rock-salt ZrN in Fm-3m, Ru substituting for Zr, 3.7% Ru by DFT (PBEsol) → DOS within ~0.4 eV of E_F 0.342 states/eV per atom